Computed values

According to r2SCAN, the (11-20) surface of MgPbSnSe3 (P3m1) (4.1 Å film) has an ionization potential of 5.25 eV.
At the r2SCAN+D3(BJ)-ATM level, BaMgGe (P213) shows a hole mass (harmonic mean over directions) of 0.537 m_e.
According to PBEsol, the (010) surface of Y3Cu4Zn2 (C2/m) (4.3 Å film) has a surface energy of 1.34 J/m².
According to r2SCAN, WTi2VC4 (C2/m) has a formation energy of -0.71 eV per atom.
At the MS2 level, MoVW₂Se₈ (#3) shows a density of states within about 0.4 eV of the Fermi level of 0.369 states/eV per atom.
According to r2SCAN-L, TiSn₂S₂Te₄ (#12) has a theoretical band gap of 0.00 eV.
According to MACE-MPA-0 (machine-learned potential), the (110) face of Zr₂TiNbN₄ (#99) (6.7 Å slab) has a surface energy of 1.26 J/m².
According to PBEsol, the neutral V_{Co} defect (site 3 of 3) in FeCo₅Ni₁₂ (#65) (vs. pure elements, 36 atoms/cell) has a formation energy of 1.80 eV.
According to vdW-DF-C09, AuSnBi (#216) has a volume of 27.3 Å³ per atom.
According to r2SCAN, MoWCo₄Ni₂ (#65) has a formation energy of 0.12 eV per atom.
According to PBEsol, the (100) face of beta-ZrSi (#63) (9.3 Å slab) has a density of states within about 0.2 eV of the Fermi level of 0.736 states/eV per atom.
At the HISS level, a (100) film of TiPd2Sn (about 8 Å thick ({110} on the underlying tetragonal axes), with Pt for the outermost Pd) shows a work function of 4.44 eV.
According to HSE06+D3(BJ), YTa₇Se₄ (#44) (long dopant–dopant distance) (remark: doubtful: it includes the strain energy of another functional's geometry) has an interaction energy of the pair (negative for attraction) of -2.976 eV.
According to r2SCAN+rVV10, the (010) face of Mg₂Cd₃Se₂Te₃ (#44) (4.5 Å slab) has an electron affinity of 3.53 eV.
At the HSE06 level, DyCuAs₂ (#129) shows a theoretical band gap of 0.00 eV.
According to MACE-MPA-0+D3(BJ) (machine-learned potential), the (100) face of InRhO₃ perovskite (5.4 Å slab) has a surface energy of 1.46 J/m².